First-principles data

When an O atom (bonded to 1 In and 3 Ga at 1.86 to 2.55 Å) in amorphous 1:4:1 indium-gallium-zinc oxide (quenched structure 5, no defects) is calculated with r2SCAN meta-GGA (remark: such values missed their lab check; a learned potential made the glass), the ¹⁷O QCC (C_Q) is 3.85 MHz and the asymmetry ηQ of the quadrupole coupling tensor is 0.47.

When an O atom (bonded to 2 Ga and 1 Zn at 1.81 to 2.05 Å) in amorphous Ga-Zn oxide (Ga:Zn = 2:1) (defect-free, quenched sample 6) is calculated with r2SCAN meta-GGA (remark: such values missed their lab check; a learned potential made the glass), the ¹⁷O QCC (C_Q) is 4.34 MHz and the asymmetry ηQ of the quadrupole coupling tensor is 0.47.

When an O atom (bonded to 2 Ga and 1 Zn at 1.79 to 2.00 Å) in amorphous Ga-Zn-O with Ga:Zn = 5:1 (quenched structure 8, no defects) is calculated with r2SCAN meta-GGA (remark: such values missed their lab check; a learned potential made the glass), the ¹⁷O QCC (C_Q) is 5.67 MHz and the asymmetry ηQ of the quadrupole coupling tensor is 0.43.

When an O atom (bonded to 2 Ga and 1 Zn; 2.75 Å from the defect) at interstitial H (charge -1; as H on metal; nearest metals Zn at 1.6 Å, Zn at 1.8 Å, Ga at 3.1 Å, Ga at 3.1 Å and Zn at 3.3 Å) in amorphous Ga-Zn-O with Ga:Zn = 1:1 is calculated with r2SCAN meta-GGA (remark: such values missed their lab check; a learned potential made the glass; usually not the lowest form at this charge), the ¹⁷O QCC (C_Q) is 5.07 MHz and the asymmetry ηQ of the quadrupole coupling tensor is 0.43.